Ge9Si5 (Imm2, #44) was studied in r²SCAN, where its computed largest gap near EF equals 0.571 eV and its computed E_LUMO − E_HOMO equals 0.571 eV.

Within DFT-LDA, substitutional Hf on the Sc site (HfSc) in ScAgSe2 (P-3m1, #164) (1 in every 9 substituted) is found to have a computed largest gap near EF of 0.464 eV and a computed E_LUMO − E_HOMO of 0.000 eV.

Al8P2As3Sb3 (Cm, #8) was studied in HSE, where its computed largest gap near EF equals 1.422 eV and its computed E_LUMO − E_HOMO equals 1.422 eV.

A neutral H vacancy defect (VH) (site 3 of 3) in NaBH3 (P-1, #2) (simulation box of 60 atoms) was studied in HSE12s, where its computed largest gap near EF equals 2.425 eV, its computed E_LUMO − E_HOMO equals 2.425 eV, its total magnetization of the cell equals 1 μB and its highest spin magnetic moment among all atomic sites equals 0.111 μB.

Within GGA-PBEsol, AuInTe2 (P21) is found to have a computed largest gap near EF of 0.269 eV and a computed E_LUMO − E_HOMO of 0.269 eV.

Within r²SCAN, LiH3N3C3O3Cl (R3m, #160) is found to have a computed largest gap near EF of 5.334 eV and a computed E_LUMO − E_HOMO of 5.334 eV.

Within DFT-LDA, Zn3GaAlN4 (Cc) is found to have a computed largest gap near EF of 0.971 eV and a computed E_LUMO − E_HOMO of 0.971 eV.

Within HSE, a neutral B-on-S antisite (site 3 of 5) in Sr2B2S5 (P1) (36-atom cell) is found to have a computed largest gap near EF of 1.556 eV, a computed E_LUMO − E_HOMO of 1.556 eV, a total magnetization of the cell of 1 μB and a highest spin magnetic moment among all atomic sites of 0.128 μB.